DFT results

monoclinic In6Hg3Hf2La in C2/m / DFT-r2SCAN / Hg-site bond length averaged over the 12 nearest neighbours 3.199 Å